First-principles data

1. InO(OH) (Pmn2_1): r2SCAN ε∞ (r2SCAN) 3.84
2. Sr2GaTaO6 (I4/m): r2SCAN ε∞ (r2SCAN) 4.17
3. cubic double perovskite Ba2LuBiO6: r2SCAN ε∞ (r2SCAN) 4.47
4. LiBi(CO3)2 (Pmc2_1): r2SCAN ε∞ (r2SCAN) 3.26
5. KScTe2 (R-3m): r2SCAN ε∞ (r2SCAN) 7.02
6. calcite-type MgCO3: r2SCAN ε∞ (r2SCAN) 2.65
7. Li2BeCl4 (I-4): r2SCAN ε∞ (r2SCAN) 2.52
8. Gd2S3-type Y2O3 (Pnma): r2SCAN ε∞ (r2SCAN) 4.39 [measured: Y2O3 (Ia-3): electronic permittivity = 3.72 (square of refractive index)]
9. Cs4MgBr6 (P4/mnc): r2SCAN ε∞ (r2SCAN) 2.61
10. KAuS (Cmcm): r2SCAN ε∞ (r2SCAN) 4.17
11. AlN (P63/mmc): r2SCAN ε∞ (r2SCAN) 4.85 [measured: AlN (P63mc): electronic permittivity = 4.6]
12. Ba3Sc2H2O5 (I4/mmm): r2SCAN ε∞ (r2SCAN) 4.13